DFT results

compound  space group  system  theory  remark  result
MgSc₂Ir  -  (110) slab, around 9 Å in thickness, indices relative to the ordered structure's axes  r2SCAN  -  work function Φ 3.63 eV
MgAg₂I₄  I-42m  -  r2SCAN  -  compression modulus 14 GPa
Mg₄TiSiO₈  C2/m  Vac_Mg⁰ (6-fold site), supercell size: 28 atoms  PBEsol  -  total spin magnetic moment of the cell 2 μ_B; highest spin moment of any atom 0.329 μ_B
Mo₂Ru₃Ni  P3m1  (11-20) slab, 6.8 Å slab  PET-OMat-S (machine-learned potential)  -  surface formation energy 2.60 J/m2
BaCuCrAs2  I-4m2  (100) surface, 8.1 Å film  WC  -  work function Φ 3.50 eV
Hf₃Zr₂CN₄  C2/m  -  r2SCAN  -  D(E) averaged from about 0.4 eV below to about 0.4 eV above EF 0.275 states/eV per atom
Nb₂MoCN₂  P3m1  Vac_C⁰, supercell size: 24 atoms  PBEsol  -  D(E) averaged from about 0.4 eV below to about 0.4 eV above EF 0.394 states/eV per atom
Y4In5Se3  C2/m  -  PBEsol  doubtful: the cell and its end members may not have kept one structure  mixing energy relative to In₃Se and Y₃Se in the R-3m structure -447.3 meV atom⁻¹